Calculated properties

- non-crystalline In–Ga–Zn oxide with [In]:[Ga]:[Zn] = 5:1:3, Zn atom (bonded to 4 O; 3.01 Å from the defect) at interstitial H (charge -1; as a hydroxyl; nearest metals Zn at 2.3 Å, In at 2.6 Å, Ga at 2.8 Å, In at 2.9 Å and Zn at 3.0 Å): LAK on r²SCAN geometries (remark: such values missed their lab check; a learned potential made the glass; it may ionize in a larger cell; metals trap two of the electrons, and in HSE06 such forms are almost never as stable as charge +1) quadrupole coupling C_Q of ⁶⁷Zn -20.3 MHz
- amorphous Ga-Zn oxide (Ga:Zn = 2:1), Zn atom (bonded to 6 O at 1.96 to 2.47 Å), defect-free, quenched sample 5: r2SCAN (remark: such values missed their lab check; a learned potential made the glass) quadrupole coupling C_Q of ⁶⁷Zn -22.7 MHz, field-gradient asymmetry η 0.36
- amorphous In-Zn oxide (In:Zn = 1:2), Zn atom (with a share of the trapped electrons; neighbours O at 1.94, 1.97 and 2.07 Å; nearest metal Zn at 2.51 Å; 1.54 Å from the defect) at an O vacancy (charge 0; the missing O was bonded to 2 In and 2 Zn; nearest metals Zn at 1.5 Å, Zn at 1.6 Å, In at 2.3 Å, In at 2.6 Å and Zn at 2.9 Å): HSE06 on r²SCAN geometries (remark: such values missed their lab check; a learned potential made the glass; the sign means little, as η is near 1) quadrupole coupling C_Q of ⁶⁷Zn 15.5 MHz, field-gradient asymmetry η 0.92
- amorphous Ga-Zn oxide (Ga:Zn = 1:5), Zn atom (bonded to 4 O at 1.94 to 2.05 Å), defect-free, quenched sample 3: HSE06 on r²SCAN geometries (remark: such values missed their lab check; a learned potential made the glass) quadrupole coupling C_Q of ⁶⁷Zn -14.9 MHz
- amorphous gallium zinc oxide with an atomic Ga:Zn ratio of 1:1, Zn atom (bonded to 3 O and 1 H; to 4 O without the defect; 1.72 Å from the defect) at interstitial H (charge -1; as H on metal; nearest metals Zn at 1.7 Å, Zn at 1.7 Å, Zn at 3.2 Å, Ga at 3.3 Å and Ga at 3.3 Å): HSE06 on r²SCAN geometries (remark: such values missed their lab check; a learned potential made the glass; usually not the lowest form at this charge) quadrupole coupling C_Q of ⁶⁷Zn -10.4 MHz
- non-crystalline In–Ga–Zn oxide with [In]:[Ga]:[Zn] = 1:3:2, Zn atom (bonded to 4 O and 1 H; to 4 O without the defect; 1.53 Å from the defect) at an O vacancy holding two H (charge +2; as one H on metal and a hydroxyl; the missing O was bonded to 2 Ga and 2 Zn; nearest metals Zn at 1.5 Å, Ga at 1.9 Å, Zn at 2.2 Å, Ga at 2.3 Å and Ga at 3.3 Å): r2SCAN (remark: such values missed their lab check; a learned potential made the glass) quadrupole coupling C_Q of ⁶⁷Zn -19.4 MHz, field-gradient asymmetry η 0.61
- amorphous indium zinc oxide with an atomic In:Zn ratio of 1:1, Zn atom (bonded to 4 O; 2.22 Å from the defect) at an O vacancy (charge +2; the missing O was bonded to 2 In and 2 Zn; nearest metals Zn at 2.1 Å, Zn at 2.2 Å, In at 2.3 Å, In at 2.8 Å and In at 3.3 Å): LAK on r²SCAN geometries (remark: such values missed their lab check; a learned potential made the glass; the sign means little, as η is near 1) quadrupole coupling C_Q of ⁶⁷Zn 28.8 MHz
- amorphous In-Ga-Zn oxide (In:Ga:Zn = 10:1:1), Zn atom (bonded to 4 O at 1.91 to 2.10 Å), defect-free, quenched sample 7: HSE06 on r²SCAN geometries (remark: such values missed their lab check; a learned potential made the glass) quadrupole coupling C_Q of ⁶⁷Zn 26.4 MHz